{"compound": "ZrC", "space_group": "Fm-3m", "system": "iron-on-carbon substitution", "method": "optB86b-vdW on r2SCAN geometries", "remark": "not checked against measurements", "solution energy (against bulk Fe and diamond) [eV]": 5.30}